crystal, space group, method, result
Li21Fe4O16, C2, r2SCAN+U, width of the fully spin-polarized energy window below the VBM 1.11 eV; opposite-spin conduction band edge above the CBM 1.27 eV
CsCoC4O4, I-4, r2SCAN, cell volume per atom 19 Å3/atom
PdGe4, P4/nbm, r2SCAN+rVV10, g(EF) 0.40 per eV per atom
Zr6CrAs2, P-62m, r2SCAN, minimum zirconium–chromium bond distance d_min 2.64 Å; minimum zirconium–arsenic bond distance d_min 2.85 Å
BaIrSn3, I4mm, r2SCAN, "Drude plasma frequency 3.51 eV; vF,rms 6.07 ×10⁵ m/s; ρλ 25.3 ×10⁻¹⁶ Ω m²; smallest intraband plasma frequency 3.19 eV; ωp,max 4.08 eV; resistivity–mean free path product along the best axis 19.1 ×10⁻¹⁶ Ω m²"
LiCaPb, P-6m2, r2SCAN, "Drude plasma frequency 2.59 eV; vF,rms 4.55 ×10⁵ m/s; ρλ 35.1 ×10⁻¹⁶ Ω m²; smallest intraband plasma frequency 2.58 eV; ωp,max 2.60 eV; resistivity–mean free path product along the best axis 33.6 ×10⁻¹⁶ Ω m²"
TaNiB3, Cmcm, r2SCAN, imaginary part of the interband dielectric function at 3 eV 16; imaginary part of the interband dielectric function at 5 eV 9.9
Sc2Te3, P21/m, r2SCAN+rVV10, minimum scandium–tellurium bond distance d_min 2.83 Å
Cr2MnAuN, Pmm2, r2SCAN, N(EF) including spin-orbit coupling 0.26 per eV per atom
BaYMg4, F-43m, r2SCAN, spectral position of the reflectivity minimum 560 nm; reflectivity at the bottom of the spectral dip 39 %
Ca2LaZn2Ga2, R-3m, r2SCAN, bulk elastic modulus 30 GPa
LiTlBi2O6, R3, r2SCAN, EFG tensor eigenvalue Vzz for Li 0.103 ×10²¹ V/m²; Li-site field-gradient asymmetry parameter 0.00; magnitude of the Li quadrupole coupling constant 0.100 MHz; highest pure quadrupole resonance frequency of lithium 0.050 MHz; EFG tensor eigenvalue Vzz for Tl 15.8 ×10²¹ V/m²; Tl-site field-gradient asymmetry parameter 0.00